Formula, Symmetry, System, Method, Calculated largest E_g near the Fermi energy [eV], Calculated energy gap between occupied and unoccupied states [eV]
B4PAs2Sb, #8, "Te substituting for As (site 1 of 2), 1 out of 12", vdW-DF3-opt2, 0.752, 0.000
Bi3InS6, #36, "F substituting for S (site 1 of 4), 1 out of 24", r²SCAN+D3(BJ), 1.552, 0.000
Rb4PbBr6, R-3c, -, DD-RSH-CAM, 6.291, 6.291
Cd2HgZnS4, P-4m2, -, RS-DDH, 1.599, 1.599